Computed values

crystal; space group; case; theory; remark; result
H-covered Si(111) surface, apart from the reacting sites; -; reaction AsH2C(CH3)3(g) → AsHC(CH3)3* + H* (dissociative adsorption) at two neighbouring top atoms (bare Si and bare Si), 1.15 nm² slab cell; r2SCAN+rVV10; this method missed its lab check on barriers; "ΔE‡ (from the adsorbed state) 0.05 eV; saddle-point energy relative to the separated reactants -1.13 eV; activation energy for the back reaction 1.59 eV"
a 3-atom Sb cluster on β-Si3N4(10-10) with 4.5 NH2 and 4.5 NH per nm²; -; unreacted with the surface; DFT (PBEsol); the same calculation in r2SCAN+rVV10 missed its lab check; E_upright/heaped − E_flat -0.11 eV
reaction Rh(cod)(Cp)* → Rh(cod)* + (Cp)* on Rh(100); -; cod: 1,5-cyclooctadiene; r2SCAN+rVV10//rev-vdW-DF2; this method puts whole depositions too far uphill; reaction energy with each species adsorbed separately -2.69 eV
diamond-cubic Ge; Fd-3m; P on Ge's site next to S on Ge's site, at the measured lattice, charge +1, atom: S with 3 Ge at 2.37 Å, part of the defect; r2SCAN ΔSCF; "such values missed their lab check, which had only other elements; one k-point can split like atoms by about 0.3 eV"; "S 2p core-level binding energy shift relative to substitutional S on the Ge site in charge state 0 0.25 eV; initial-state S 2p binding-energy shift with respect to the S_Ge defect with charge 0 0.09 eV; final-state relaxation contribution to the S 2p BE shift (reference: S on the Ge sublattice at charge 0) 0.16 eV"
wurtzite GaN; -; zinc substituting for gallium neighboring a nitrogen-site vacancy (Zn_Ga–V_N), charge +1, spin 1/2, about Cs symmetry, nucleus: Ga with 3 N at 1.90 Å, with the most spin, mean of 2 alike; PBEsol on HSE06 geometries; this charge is never the stable one; "⁶⁹Ga quadrupolar coupling constant C_Q 74.2 MHz; Voronoi spin population of the atom 0.170 electrons"
HfSiO4; I41/amd; Ni on Hf's site, net spin 2 μB at charge -2 and 1 μB at charge -3; hybrid DFT (HSE06); -; "triple acceptor level (2-/3-) above E_v 6.60 eV; triple acceptor level (2-/3-) below E_c 0.64 eV"
cubic TiC; Fm-3m; gallium diffusion by exchange with a vacancy, replacing carbon, with a carbon-site vacancy as its partner; PBEsol on r2SCAN geometries; not checked against measurements; solute–vacancy binding energy (positive = attractive) 0.08 eV
Ta substituting for Si at the coincidence interface of tetragonal MoSi2(110) with Ti-terminated TiN(111); -; one solute atom per 0.71 nm², matched at 4:9 surface cells, rotated by 0.1°, TiN strained by 0.9% and 0.6%; RPBE; "the same calculation in r2SCAN missed its lab check; an idealized interface, with no sites tried inside the TiN; the conductor would break within itself first"; solute-induced change in the work of separation per solute atom in the Rice-Wang model, solute on the TiN side after fracture (negative = embrittling) 1.92 eV
interstitial oxygen near the interface between amorphous HfO2 and the underlying amorphous InGa3Zn2O8; -; site 1.0 Å deep on the a-InGa3Zn2O8 side of interface 2, coordination 1 Hf + 1 In + 2 O for q = +2, 2 Hf + 1 In for q = -2; DFT (r2SCAN); "one site in one model; the defect moves or rebonds away from this site; the same calculation in HSE06 missed its lab check"; effective U for charge state 0 1.47 eV
tetragonal Ta4N5; I4/m; hydrogen hopping between interstitial positions, at the highest-energy saddle point for 3D diffusion, H coordinated by 2 N; DFT (r2SCAN); -; "lower local-mode energy ħω_⊥ of hydrogen transverse to the path (frozen host) 122 meV; ħω of H (stiffer of two modes perpendicular to the path, fixed host) 248 meV"
α-cristobalite SiO2 (101) with silanol number α_OH = 4.9 nm⁻² (single silanols); -; "Si atom (in C6H18ClInSbSi2; bonded to 3 C and Sb; one of 2 alike) of the adsorbed product of the step O-InCl2* + Sb(SiMe3)3 → O-InCl(Sb(SiMe3)2)* + SiMe3Cl (earlier: InCl3 monomer binds at O-H and loses Cl as HCl), surface coverage 0.61 nm⁻²"; r2SCAN ΔSCF on r2SCAN+rVV10 geometries; "not checked against measurements; the product may have lower forms"; initial-state part of the Si 2p3/2 shift (relative to Si bonded to 3 C and Sb in gaseous Sb(SiMe3)3) 0.82 eV
monoclinic ZrO2; P21/c; scandium substituting for zirconium neighboring silicon substituting for zirconium (Sc_Zr–Si_Zr), most favourable atomic arrangement for each defect charge; DFT (r2SCAN); not checked against measurements; "defect relaxation volume in charge state -1 at E_F = E_VBM 3.1 Å³; relaxation volume of the defect with charge -1, electron chemical potential at the CBM 3.0 Å³; rate of change of the formation energy with equibiaxial tensile strain in (001), charge -1, Fermi level at the top of the valence band 129 meV/%; slope of defect formation energy vs. tensile strain, uniaxial stress along [100], charge -1, Fermi level at the valence band edge -19 meV/%"
amorphous HfO2 with a surface OH density of 6.7 nm⁻²; -; "S atom (in a molecule with no bond to the surface; bonded to 2 C) of intact adsorbed thiophene, surface coverage 0.84 nm⁻²"; r2SCAN ΔSCF on r2SCAN+rVV10 geometries; "not checked against measurements; one small patch, and a learned potential made the glass"; "core-level S 2p3/2 binding-energy shift (relative to S bonded to 2 C in gaseous thiophene) -0.96 eV; initial-state part of the S 2p3/2 shift (relative to S bonded to 2 C in gaseous thiophene) 0.31 eV; final-state (screening) part of the S 2p3/2 shift (relative to S bonded to 2 C in gaseous thiophene) -1.27 eV"
wurtzite ZnO; -; lithium substituting for zinc neighboring a zinc-site vacancy (Li_Zn–V_Zn), charge -1, spin 1, about C1 symmetry, nucleus: Zn with 4 O at 1.94 to 2.00 Å, 5.33 Å from the atom with the most spin; r2SCAN on HSE06 geometries; the isotropic part lacks core polarization; "isotropic hyperfine coupling constant of ⁶⁷Zn -8.92 MHz; axial hyperfine parameter b(⁶⁷Zn) (where A∥ = a + 2b) -0.88 MHz"
gaseous MgPhCl; -; name: chloro(phenyl)magnesium; ωB97M-V//ωB97X-D3(BJ); -; "Mg 3s contribution to the orbital occupied by the extra electron at the optimized anion geometry 55 %; C 2p contribution to the orbital occupied by the extra electron at the optimized anion geometry 7 %; C 2s contribution to the orbital occupied by the extra electron at the optimized anion geometry 5 %; Cl 3p contribution to the orbital occupied by the extra electron at the optimized anion geometry 4 %; weight of the relaxed anion's excess-electron orbital outside the span of the occupied free-atom shells 27 %; rms radius of the added electron's orbital at the anion equilibrium geometry 2.4 Å"
a-InGaZnO (In:Ga:Zn = 3:1:2); -; "O atom (neighbours Ga at 1.85 Å (which has 4 O), In at 2.13 Å (3 O), In at 2.14 Å (5 O); 3.47 Å from the defect) at an O vacancy holding one H (charge 0; as H on metal; the missing O was bonded to 2 In and 1 Ga; nearest metals Ga at 1.8 Å, In at 2.4 Å, In at 2.5 Å, Ga at 3.1 Å and Zn at 3.2 Å)"; DFT (r2SCAN); "not checked against measurements; a learned potential made the glass; it may ionize in a larger cell; this form is never the stable one in HSE06"; "¹⁷O Fermi contact term -100 MHz; oxygen-17 principal hyperfine parameter A of smallest magnitude -91.0 MHz; principal ¹⁷O hyperfine coupling constant of intermediate magnitude -91.0 MHz; ¹⁷O hyperfine tensor eigenvalue of greatest magnitude -118 MHz"